[DFT-r2SCAN] Au1 Ca4 N2 in Cmcm, #63: D(E_F) = 0.25 per eV per atom
[DFT-HSE06] Fe1 Li2 O14 P4 V1 in P1, #1: calculated band gap E_g = 2.62 eV
[r²SCAN+rVV10] Y4SnSe2 in Cmcm: minimum Y–Se interatomic distance = 2.78 Å, minimum Y–Sn interatomic distance = 3.04 Å
[DFT-r2SCAN] Cu1 Ni1 Pt1 Sc1 in Pmmm, #47: D(E_F) with spin-orbit interaction = 0.21 per eV per atom, atomization energy per atom with SOC = 5.05 eV/atom
[DFT-r2SCAN] Fe2 Si1 Ti1 in P4/mmm, #123: mean Bader effective charge Q_B of Fe = -0.62 e, mean Bader effective charge Q_B of Ti = 1.34 e, mean Bader effective charge Q_B of Si = -0.10 e
[DFT-r2SCAN] Mg14NiCu in Amm2: intraband plasma frequency = 5.47 eV, Fermi velocity v_F (rms) = 8.59 ×10⁵ m/s, ρλ = 15.0 ×10⁻¹⁶ Ω m², lowest plasma frequency ω_p = 5.22 eV, maximum plasma frequency = 5.67 eV, resistivity–mean free path product along the best axis = 14.3 ×10⁻¹⁶ Ω m²
[DFT-r2SCAN] Al3 Pd1 Pt4 Y2 in P-4m2, #115: Im ε_inter at ħω = 3 eV = 11, Im ε_inter at ħω = 5 eV = 7.1
[DFT-r2SCAN] D022 VPt3 in I4/mmm, #139: slope of ln(magnetic moment) vs. ln(volume) = 2.41, bulk modulus = 255 GPa